Simulation summary

With r2SCAN meta-GGA, we obtain for the 193Ir Mössbauer spectrum of EuPaIr2 (Pmmn) an Ir IS vs. Ir metal of 2.77 mm/s.
With r2SCAN meta-GGA, we obtain for ScGa2 (Imma) a reflectance (λ = 450 nm) of 55 %, a reflectance (λ = 550 nm) of 53 %, a reflectance (λ = 633 nm) of 49 % and a reflectance (λ = 650 nm) of 49 %.
Calculations on the 119Sn Mössbauer spectrum of Sr3Ga2Sn3 (Cmcm) with r2SCAN meta-GGA yield a site-averaged isomer shift δ_IS (CaSnO3 or SnO2 reference) of 2.10 mm/s.
Calculations on HfPt5Au2 (I4/mmm) with r2SCAN meta-GGA yield a hafnium 5d density of states at the Fermi energy per eV per hafnium atom of 0.37, a platinum 5d density of states at the Fermi energy per eV per platinum atom of 0.57 and a gold 5d density of states at the Fermi energy per eV per gold atom of 0.18.
Calculations on ZrTi2Pt9 (P4/mmm) with r2SCAN meta-GGA yield a main component V_zz of the EFG tensor at Zr of 0.31 ×10²¹ V/m², a Zr-site field-gradient asymmetry parameter of 0.00, a magnitude of the Zr quadrupole coupling constant of 1.33 MHz, a highest NQR transition frequency for Zr of 0.400 MHz, a main component V_zz of the EFG tensor at Ti of -0.13 ×10²¹ V/m² and a Ti-site field-gradient asymmetry parameter of 0.00.
With r2SCAN meta-GGA, we obtain for Pt3Cu3Al2 (Pmmm) a Fermi-level density of states of 0.22 per eV per atom.
Calculations on La5Se5S (C2/m) with r²SCAN+rVV10 yield a centre of gravity of the occupied S 3p states with respect to the Fermi energy of -4.68 eV.
Calculations on La6FeBr10 (P4_1) with r²SCAN+rVV10 yield a main component V_zz of the EFG tensor at Fe of 17.3 ×10²¹ V/m² and a Fe-site field-gradient asymmetry parameter of 0.08.